Na3OsO4(OH)2 [P21/m] | a test of r2SCAN's magnetic order (no splitting calculated) | mean altermagnetic splitting in HSE06: 0.000 eV
orthorhombic nickel(II) chromate [No. 63] | a study of an altermagnet's splitting in HSE06 (with r2SCAN's k-mesh correction) (remark: from a coarse k-mesh) | mean altermagnetic splitting in HSE06: 0.019 eV